DFT results

We ran DFT (r2SCAN) on a Fe substitutional on Co in monoclinic CoNb2Si2 (C2/m, No. 12) (1 in every 6 substituted) and found that its electronic density of states near the Fermi level (within about 0.4 eV) is 0.523 states/eV per atom.

We ran DFT (r2SCAN) on the (110) surface of MgScZrIr (F-43m) (9.4 Å film) and found that its work function φ is 3.95 eV.

When an ultrathin sheet of MoNb2S6 is calculated with WC, the electronic density of states near the Fermi level (within about 0.4 eV) is 0.612 states/eV per atom.

We ran DFT (r2SCAN) on cubic HfCdF6 (Fm-3m, No. 225) and found that its cell volume per atom is 18.8 Å3/atom.

We ran HISS on the (001) surface of ZrNbO4 (C2/m) (19.2 Å film) (remark: doubtful: it includes the strain energy of another functional's geometry) and found that its surface energy is 1.04 J m-2.

When a neutral Au vacancy (site 2 of 3) in orthorhombic In2Au5Pd (Pbam, No. 55) (32-atom supercell) is calculated with DFT (r2SCAN), the electronic density of states near the Fermi level (within about 0.4 eV) is 0.338 states/eV per atom.

When the (110) surface of Ti4Ga5Sn (P4/m) (4.5 Å film) is calculated with DFT-PBEsol, the surface energy is 2.08 J m-2.

We ran DFT (r2SCAN) on monoclinic ScY3La2Te6 (C2/m, No. 12) and found that its bulk modulus K is 62 GPa.

We ran PBEsol+DMFT on Zr4FeRu3Co16 (P-43m) and found that its largest paramagnetic-state d-shell local moment at long times is 2.691 Bohr magnetons and its instantaneous d-shell moment (maximum over sites) is 2.868 Bohr magnetons.

When orthorhombic Zn4Ag3CuLi (Imm2, No. 44) is calculated with HSE03, the computed E_gap is 0.00 eV.

We ran HSEsol on the (010) surface of TiCu2 (Cmcm) (11.3 Å film) (remark: doubtful: it includes the strain energy of another functional's geometry) and found that its surface energy is 2.02 J m-2.

We ran DFT (LDA) on a (001)-oriented surface of monoclinic V2TaN (C2/m, No. 12) (8.4-Å-thick slab) and found that its electronic density of states near the Fermi level (within about 0.2 eV) is 0.985 states/eV per atom, its spin polarization near the Fermi level is -10.58 % and its maximum site-projected spin moment is 0.719 Bohr magnetons.

When a Se substitutional on Te in orthorhombic tin telluride (SnTe) (Pnma, No. 62) (25% Se doping) is calculated with rVV10, the electronic density of states near the Fermi level (within about 0.4 eV) is 0.060 states/eV per atom.

We ran HSE06+D3(BJ) on a P substitutional on Se (site 4 of 4) in trigonal Ga3Se2S (P3m1, No. 156) (1 in every 12 substituted) (remark: doubtful: the cells may be in different spin or electronic states, so their differences needn't come from the stated change) and found that its computed largest energy gap near the Fermi level is 1.045 eV.

We ran HLE17 on an In substitutional on Sn (5-fold site) in tetragonal Sn2IrRhCa (P4/nmm, No. 129) (25% In doping) and found that its electronic density of states near the Fermi level (within about 0.4 eV) is 0.483 states/eV per atom.

When an Au substitutional on Y (site 2 of 4) in rhombohedral Y4Ba3O9 (R3, No. 146) (1 in every 8 substituted) is calculated with DFT (r2SCAN) (remark: doubtful: the cell's symmetry or starting geometry may have kept it from a lower structure), the lattice parameter a is 6.076 Å, the unit cell dimension c is 25.38 Å, the mean distance between the dopant and its 6 nearest neighbours is 2.314 Å and the relative change in volume per atom is -0.880 %.